## underdense amorphous InGaZnO$_{4}$ of density 5.53 g/cm³, O atom (bonded to 1 In and 2 Ga at 1.88 to 2.24 Å), quenched sample no. 8, free of defects
r²SCAN results
remark: such values missed their lab check; a learned potential made the glass
NQCC C_Q for ¹⁷O: 3.19 MHz
η$_{Q}$: 0.80